First-principles data

At the r2SCAN+U level, Mg3CoO4 [Cmmm] (at 600 K) shows a median phonon mean free path for heat conduction of 28 nm, a median group velocity of heat-carrying phonons of 5.0 km/s and a median lifetime of the phonons responsible for heat conduction of 4.9 ps.
At the r²SCAN level, vysotskite (PdS) [P42/m, #84] (T = 300 K) shows a median phonon mean free path for heat conduction of 150 nm, a median group velocity of heat-carrying phonons of 2.5 km/s and a median lifetime of the phonons responsible for heat conduction of 58 ps.
At the r²SCAN level, HoBi2O4Cl [P4/mmm] (at 300 K) shows a median phonon mean free path for heat conduction of 27 nm, a median group velocity of heat-carrying phonons of 2.2 km/s and a median lifetime of the phonons responsible for heat conduction of 13 ps.
According to r²SCAN, BaLaON [Pca21, #29] (T = 600 K) has a median phonon mean free path for heat conduction of 11 nm, a median group velocity of heat-carrying phonons of 2.2 km/s and a median lifetime of the phonons responsible for heat conduction of 5.4 ps.
At the r²SCAN level, strontium zinc titanium oxide (SrZn2Ti2O7) [Imm2, #44] (T = 600 K) shows a median phonon mean free path for heat conduction of 11 nm, a median group velocity of heat-carrying phonons of 3.5 km/s and a median lifetime of the phonons responsible for heat conduction of 3.5 ps.
According to r²SCAN, Ba2CuTeO6 [I4/mmm] (at 300 K) has a median phonon mean free path for heat conduction of 9.3 nm, a median group velocity of heat-carrying phonons of 2.8 km/s and a median lifetime of the phonons responsible for heat conduction of 4.1 ps.
According to r2SCAN+rVV10, P2S7 [P-1] (at 300 K) has a median phonon mean free path for heat conduction of 11 nm, a median group velocity of heat-carrying phonons of 1.8 km/s and a median lifetime of the phonons responsible for heat conduction of 5.9 ps.
According to r²SCAN, Ca2BN2H [Pnma, #62] (T = 300 K) has a median phonon mean free path for heat conduction of 15 nm, a median group velocity of heat-carrying phonons of 3.1 km/s and a median lifetime of the phonons responsible for heat conduction of 4.2 ps.